DFT results

Hf4ZnSn (space group C2/m) was studied in PET-OMat-S (machine-learned potential) (remark: without LO-TO splitting), where its highest Γ-point phonon frequency equals 165 cm⁻¹.
Within SevenNet-l3i5 (machine-learned potential), InGaAlP$_3$ (space group Imm2) (remark: without LO-TO splitting) is found to have a highest Γ-point phonon frequency of 392 cm⁻¹.
Within PET-OMat-S+D3(BJ) (machine-learned potential), InSbSeTe2 (space group R3m) (remark: without LO-TO splitting) is found to have a highest Γ-point phonon frequency of 177 cm⁻¹.
Within PBE, CdSb$_4$ (space group P2$_1$/c) (remark: without LO-TO splitting) is found to have a highest Γ-point phonon frequency of 169 cm⁻¹.
MnFe$_5$ (space group P2/m) was studied in MACE-MPA-0 (machine-learned potential) (remark: without LO-TO splitting), where its highest Γ-point phonon frequency equals 236 cm⁻¹.
Ga$_5$AsSb$_4$ (space group I-4) was studied in PBEsol (remark: without LO-TO splitting), where its highest Γ-point phonon frequency equals 242 cm⁻¹.
ZrSnS4 (space group P2/m) was studied in PBE+D3(BJ) (remark: without LO-TO splitting), where its highest Γ-point phonon frequency equals 329 cm⁻¹.
Within MACE-MPA-0 (machine-learned potential), Sr$_2$HfZrO$_6$ (space group I4/m) (remark: without LO-TO splitting) is found to have a highest Γ-point phonon frequency of 775 cm⁻¹.
In$_2$Ga$_2$AlP$_5$ (space group R3m) was studied in PBE (remark: without LO-TO splitting), where its highest Γ-point phonon frequency equals 428 cm⁻¹.
PbCdSSe (space group P3m1) was studied in PET-MAD-S 1.6 (machine-learned potential) (remark: without LO-TO splitting), where its highest Γ-point phonon frequency equals 205 cm⁻¹.
Ta$_2$Nb$_3$WC$_6$ (space group C2/m) was studied in PET-OMAD-S (machine-learned potential) (remark: without LO-TO splitting), where its highest Γ-point phonon frequency equals 683 cm⁻¹.
Within PBE, Ti$_2$GaAl (space group Pmmm) (remark: without LO-TO splitting) is found to have a highest Γ-point phonon frequency of 309 cm⁻¹.
Within MACE-MPA-0 (machine-learned potential), CdHgSTe (space group R3m) (remark: without LO-TO splitting) is found to have a highest Γ-point phonon frequency of 222 cm⁻¹.
Li$_2$ZrMoO$_6$ (space group R-3) was studied in MACE-MPA-0 (machine-learned potential) (remark: without LO-TO splitting), where its highest Γ-point phonon frequency equals 843 cm⁻¹.
HfZrCN (space group P3m1) was studied in SevenNet-l3i5 (machine-learned potential) (remark: without LO-TO splitting), where its highest Γ-point phonon frequency equals 720 cm⁻¹.
Within MACE-MPA-0 (machine-learned potential), CsKSnCl$_6$ (space group F-43m) (remark: without LO-TO splitting) is found to have a highest Γ-point phonon frequency of 289 cm⁻¹.
AgPb (space group Pm-3m) was studied in EAM (force field) (remark: without LO-TO splitting), where its highest Γ-point phonon frequency equals 105 cm⁻¹.
Within MACE-MPA-0 (machine-learned potential), RuNiSi4 (space group P4/mmm) (remark: doubtful: it relaxed to a cell whose proportions differ from the given one's by over 8%; without LO-TO splitting) is found to have a highest Γ-point phonon frequency of 394 cm⁻¹.
InGaSe2 (space group P-3m1) was studied in PET-MAD-S 1.6+D3(BJ) (machine-learned potential) (remark: without LO-TO splitting), where its highest Γ-point phonon frequency equals 269 cm⁻¹.
YNbPd (space group I4mm) was studied in PET-OMat-S (machine-learned potential) (remark: without LO-TO splitting), where its highest Γ-point phonon frequency equals 190 cm⁻¹.
TiNbSi$_4$ (space group F222) was studied in PBEsol (remark: without LO-TO splitting), where its highest Γ-point phonon frequency equals 429 cm⁻¹.
In$_2$GaAl$_2$As$_5$ (space group Cm) was studied in MACE-MPA-0+D3(BJ) (machine-learned potential) (remark: without LO-TO splitting), where its highest Γ-point phonon frequency equals 350 cm⁻¹.
GaAlAsSb (space group R3m) was studied in PET-MAD-S 1.6 (machine-learned potential) (remark: without LO-TO splitting), where its highest Γ-point phonon frequency equals 329 cm⁻¹.
Within MACE-MPA-0 (machine-learned potential), CoCuTe4 (space group P21/c) (remark: without LO-TO splitting) is found to have a highest Γ-point phonon frequency of 210 cm⁻¹.
Within PET-OMat-S+D3(BJ) (machine-learned potential), Cd$_2$HgSTe$_2$ (space group Imm2) (remark: without LO-TO splitting) is found to have a highest Γ-point phonon frequency of 237 cm⁻¹.
Ga$_4$TeSe$_2$S (space group P2/m) was studied in PET-OMat-S+D3(BJ) (machine-learned potential) (remark: without LO-TO splitting), where its highest Γ-point phonon frequency equals 306 cm⁻¹.
Cs2TiCl3Br3 (space group R3m) was studied in PET-OMat-S (machine-learned potential) (remark: without LO-TO splitting), where its highest Γ-point phonon frequency equals 307 cm⁻¹.
Within PBEsol, Ag$_4$SeTe (space group Pc) (remark: without LO-TO splitting) is found to have a highest Γ-point phonon frequency of 163 cm⁻¹.
PtCu$_4$ (space group R-3m) was studied in PET-OMat-S (machine-learned potential) (remark: without LO-TO splitting), where its highest Γ-point phonon frequency equals 246 cm⁻¹.
Within PBEsol, TiSnS$_4$ (space group Imma) (remark: without LO-TO splitting) is found to have a highest Γ-point phonon frequency of 356 cm⁻¹.
Sc$_2$VN$_3$ (space group P-3m1) was studied in LDA (remark: without LO-TO splitting), where its highest Γ-point phonon frequency equals 650 cm⁻¹.
Within MACE-MPA-0 (machine-learned potential), WGeSi (space group I4mm) (remark: without LO-TO splitting) is found to have a highest Γ-point phonon frequency of 302 cm⁻¹.